Within r2SCAN+rVV10, O-doped layered hexagonal AlN, held flat, with O on 6.25% of anion sites and 2.08% of cation sites vacant for compensation (clamped to the wurtzite phase's (0001) plane at 0% biaxial strain, Al47N45O3 cell) (remark: not checked against measurements) is found to have an energy above the wurtzite film of 404.2 meV per formula unit.

In-substituted GaN in the layered hexagonal phase, kept flat, with In at 16.7% cation-site occupancy (clamped to the wurtzite phase's (0001) plane at -1% biaxial strain, one quasi-random Ga40In8N48 cell) was studied in DFT-PBEsol (remark: not checked against measurements), where its energy above the wurtzite film equals 572.2 meV per formula unit.

Within DFT (r2SCAN), layered hexagonal AlN alloyed with Ca and Zr (8.33% and 8.33% of the cation sublattice, respectively), flat layers imposed (clamped to the wurtzite phase's (0001) plane at -2% biaxial strain, one quasi-random Al40Ca4Zr4N48 cell) (remark: not checked against measurements) is found to have an energy above the wurtzite film of 508.0 meV per formula unit.